First-principles data

CdCoF6 (R-3, No. 148) by HSE06 → calculated minimum direct band gap 3.76 eV
lanthanum selenate (C2/c, No. 15) by r2SCAN → hole effective mass at 11° from the normal to the ab plane 7.9 m_e, hole effective mass m_h* at 11° from [100] 14 m_e, effective hole mass parallel to b 38 m_e